Calculated properties

Li2SiS3 (#36), pressurized to 6 GPa / DSH / computed E_gap 5.0 eV
Zn3MnO4 (#215) / HSE / average volume per atom 12 Å^3/atom
Bi2SSe2 (#166) / PET-OMAD-S+D3(BJ) (machine-learned potential) (remark: without LO-TO splitting) / highest-frequency Γ mode without LO–TO splitting 219 1/cm
wolframite-type nickel(II) molybdate (#13), (010) in-plane biaxial strain of -1% / MACE-MPA-0 (machine-learned potential) (remark: not the ground state) / strain energy E_s 1.802 meV atom⁻¹ / avg. in-plane stress (+ = tension) -2.618 GPa
LiNbO3-type magnesium titanium trioxide / WC (remark: doubtful: it includes the strain energy of another functional's geometry) / E_f -3.1 eV atom⁻¹; vs experimental value: MgTiO3 (R-3): formation enthalpy = -1576.2 kJ/mol, or -3.2672 eV/atom
InV2N (#194) / r²SCAN / calculated density 7.343 g/cm³ / avg. NN distance r_NN 2.229 Å / a 3.012 Å / c lattice constant 13.28 Å / average distance from the V site to its 3 nearest neighbors 2.006 Å
wurtzite CdSe (P63mc), -1% biaxial strain in the (0001) plane / GGA-PBEsol / lowest optical phonon frequency at Γ (imaginary shown as negative) 32.17 1/cm / directionally averaged lattice thermal conductivity κ_L at 300 K 7.256 W/(m K) / κ_L (⊥ c, 300 K) 6.742 W/(m K) / κ_L along the c axis at 300 K 8.285 W/(m K) / mean phonon thermal conductivity κ_ph at 300 K, excluding phonon-isotope scattering 7.453 W/(m K); vs experimental value: unstrained CdSe (hexagonal, point group 6mm, P63mc): thermal conductivity = 6.2 W/(m K) (single crystal, in the basal plane, 293 K), thermal conductivity = 6.9 W/(m K) (single crystal, along c, 293 K); unstrained CdSe (wurtzite, P63mc): thermal conductivity = 6.2 W/(m K) (single crystal)
Sr2GaSbO6 (I4/m) / r²SCAN / average volume per atom 12 Å^3/atom